Computed values

crystal & space group & case & method & electron affinity [eV] \\
\hline
tetragonal CoLa₂BaS₅ & I4/mcm, tetragonal & (101)-oriented surface, top layer a half-occupied layer of S, then La, from the bulk band edges & DFT-r2SCAN & 4.2 \\
C10H12CdN4O4 & P-1 & (101) surface, ending in H over H (out of CH), CN, C, C2ON2H3 (out of C2O2N2H4) and C, from the bulk band edges & r2SCAN+rVV10 & 2.6 \\
monoclinic CuSe₂O₅ & C2/c, monoclinic & (310)-oriented surface, top layer Se (out of SeO₂), then 3 O, 2 O (out of SeO₂) and Cu₂Se₂, from the bulk band edges & r2SCAN+rVV10 & 4.3 \\
anti-K2NiF4-type Ca₄Sb₂O & - & (001)-oriented surface, top layer Ca, then Sb, from the bulk band edges & DFT-HSE06 & 2.6 \\